DFT results

HSE06 ΔSCF on r2SCAN+rVV10 geometries gives a Br atom (bonded to Si of the surface; one of 2 alike) of reacted Br2 (split into 2 × Br (on Si)) on Si(100)-(2×1) with every dimer capped by one OH and one H, the OH groups aligned on one side of the row (at a coverage of 0.85/nm²) (remark: not checked against measurements; the surface is metastable, as it has a lower form; other products may be lower) a Br 3d5/2 binding energy minus that of Br bonded to Br in gaseous Br2 of -3.47 eV.